β-Si3N4(0001) with 6.0 surface NH2 and 6.0 surface NH species per square nanometre, reaction N-H* + SiH2(NEt2)2 → N-SiH2(NEt2)* + HNEt2 (first ligand exchange), A = 1.50 nm² per surface cell / r²SCAN+rVV10 / interatomic distance of the newly created Si-N bond in the reaction product 1.71 Å
a-SiO2 surface with OH coverage of 4.1 nm⁻², etch step (*O)3SiF + NH3(g) → (*O)2SiF(NH2) + *OH (NH3 breaking the Si-O back bond), Si center, neighbors before reaction F (1.58 Å), O (1.60 Å), O (1.61 Å) and O (1.63 Å), scission of the 1.61 Å bond, 1.45 nm² cell / r²SCAN+rVV10 (remark: one patch of a glass that a learned potential made; one site of one small amorphous model; the reference surface relaxed to a lower form; the surface is metastable, as it has a lower form) / interatomic distance between the newly bonded Si and N atoms in the product 1.72 Å / interatomic distance between the newly bonded O and H atoms in the product 1.01 Å
amorphous Si2N2O with 1.7 NH2, 3.4 OH and 3.4 NH per nm², reaction N-H* + SiHCl3 → N-SiHCl2* + HCl, 1.18 nm² cell / r²SCAN+rVV10 (remark: its edge-sharing tetrahedra may be unusually reactive; one patch of a glass that a learned potential made; the product isn't quite the equation's; the slab has a lower form) / interatomic distance across the newly formed Si–N bond in the relaxed product 1.69 Å
Si(100) (2×1) reconstructed surface with every dimer atom capped by one H, reaction Si-H* + HfCp(NMe2)3 → Si-NMe2* + HfH(C5H5)(NMe2)2 (HfCp(NMe2)3 = (cyclopentadienyl)tris(dimethylamido)hafnium), A = 1.18 nm² per cell / r²SCAN+rVV10 / interatomic distance across the newly formed Si–N bond in the relaxed product 1.73 Å